Calculated properties

When triclinic Cs₂Bi₂O₅ (P1, no. 1) is calculated with GGA-PBEsol, the polycrystalline Poisson's ratio ν (Hill average) is 0.329, the longitudinal sound velocity v_l (polycrystalline) is 2.504 km s⁻¹, the speed of sound (shear waves, polycrystal) is 1.265 km s⁻¹ and the θ_D from the mean sound velocity is 147.8 K.
We ran r²SCAN on a neutral Au-on-Ge antisite in CaAu2GaGe (P4/nmm) (30-atom cell) and found that its mean radial displacement of the defect's first coordination shell (positive outward) is 0.148 Å and its greatest distance moved by any host atom is 0.267 Å.
We ran GGA-PBEsol on Pt substituting for Ag in Au2AgSn (P4/mmm) (1 in 8) and found that its density of states N(E) averaged over approximately E_F ± 0.4 eV is 0.294 states/eV per atom.
When rhombohedral Hf₄Te₃SeH₄I₄ (R3m, no. 160) is calculated with HSE06+D3, the mixing enthalpy with respect to R3m HfTeHI and R3m HfSeHI is 1.507 meV atom⁻¹.
We ran DFT-LDA on the (100) face of orthorhombic V₅Sn (Cmmm, no. 65) (4.3-Å-thick slab) and found that its calculated band gap E_g is 0.00 eV.
We ran DFT-LDA on the point defect Na_Mg in monoclinic MgAuBiTe₃ (P2₁/m, no. 11) (1/4 substitution) (remark: doubtful: it includes the strain energy of another functional's geometry) and found that its substitution energy E_sub is 0.10 eV.
We ran GGA-PBEsol on the point defect Nᵢ (q = 0) in rhombohedral Ca₂Pt₃Zn (R-3m, no. 166) (24 atoms per supercell, pure elements as reference) and found that its formation energy E_f is 1.73 eV.
We ran r²SCAN on the point defect S_Te in a sheet of Zr₃Se₄Te₂ (doped with 16.7% sulfur) and found that its ionisation energy is 5.43 eV.
When tetragonal UNI (P4/nmm, no. 129) is calculated with r²SCAN (remark: doubtful), the density of states N(E) averaged over approximately E_F ± 0.4 eV is 0.626 states/eV per atom and the spin polarization around the Fermi energy is 99.85 %.
We ran r2SCAN+SOC on Cu substituting for Ag in Ti2Ag (I4/mmm) (1 in 9) and found that its density of states N(E) averaged over approximately E_F ± 0.4 eV is 0.721 states/eV per atom.
When the (110) surface of TaNb2As (I-4) (14.5 Å film) is calculated with r²SCAN, the density of states N(E) averaged over approximately E_F ± 0.2 eV is 0.731 states/eV per atom.
When a two-dimensional crystal of triclinic MnS₅F (P1, no. 1) (1-layer) is calculated with DFT-LDA, the calculated band gap E_g is 0.00 eV.
When the point defect Ga_S (q = 0) in tetragonal BaCu₂GaS₄ (I-42m, no. 121) (32 atoms per supercell, pure elements as reference) is calculated with SevenNet-0 (machine-learned potential), the formation energy E_f is 1.03 eV.
We ran r²SCAN on the (111) face of vacancy-ordered double perovskite K₂TiCl₆ (Fm-3m, no. 225) (5.6-Å-thick slab) and found that its γ_surf is 0.08 J/m2.
When hexagonal NbMoS₂Se₂ (P-6m2, no. 187) is calculated with r2SCAN+D3(BJ), the cell parameter a is 3.318 Å and the unit-cell edge length c is 12.50 Å.
We ran r²SCAN on the point defect Sn_Al in orthorhombic Mo₅RuAgAl (Pmm2, no. 25) (1/4 substitution) and found that its density of states N(E) averaged over approximately E_F ± 0.4 eV is 0.602 states/eV per atom.